compound  case  theory  remark  BDE at 0 K [eV]
the gas-phase dissociation B(NMe2)2 → B(NMe2) + NMe2  -  B2GP-PLYP-D3(BJ)//ωB97X-D3(BJ)  not checked against measurements  3.34
gas-phase dissociation Htriaz → (CH3)2CHNN + NHiPr  parent molecule: 1,3-diisopropyltriazene  ωB97M-V//ωB97X-D3(BJ)  not checked against measurements  1.97
the gas-phase dissociation YCl3(CO) → YCl2(CO) + Cl  -  r²SCAN-D4//ωB97X-D3(BJ)  not checked against measurements  4.85
gas-phase dissociation Mo(O)MeCl → Mo(O)Me + Cl  -  ωB97M-V//ωB97X-D3(BJ)  not checked against measurements  4.67
cleavage of the CF2Cl–F bond in gas-phase CF3Cl  -  PBE0-D3(BJ)//ωB97X-D3(BJ)  not checked against measurements  5.09
gas-phase dissociation Zr(OtBu) → Zr + OtBu  -  PBE0-D3(BJ)//ωB97X-D3(BJ)  not checked against measurements; an atom's spin-orbit lowering may be too small  4.86
gas-phase dissociation Ti(MeCp)Br3 → TiBr3 + MeCp  -  r²SCAN-D4//ωB97X-D3(BJ)  not checked against measurements  3.23
cleavage of the YCl2(C2H4)–Cl bond in gas-phase YCl3(C2H4)  -  CCSD(T)//ωB97X-D3(BJ)  not checked against measurements  4.91
cleavage of the Ir(CO)–H bond in gas-phase IrH(CO)  -  CCSD(T)//ωB97X-D3(BJ)  not checked against measurements; includes a large, rough spin-orbit shift  2.81
gas-phase dissociation Co(OMe)2 → Co(OMe) + OCH3  -  PBE0-D3(BJ)//ωB97X-D3(BJ)  not checked against measurements; a ground state's spin is unsure  3.75
gas-phase dissociation CuCl(CNMe) → CuCl + CNMe  CNMe: methyl isocyanide  B2GP-PLYP-D3(BJ)//ωB97X-D3(BJ)  not checked against measurements  2.42
cleavage of the InClI–Cl bond in gas-phase InCl2I  -  r²SCAN-D4//ωB97X-D3(BJ)  not checked against measurements  3.57